Computed values

[GGA-PBEsol] monoclinic PbH4O2BrCl (space group Cm, #8): average distance from the Pb site to its 2 nearest neighbors = 2.515 Å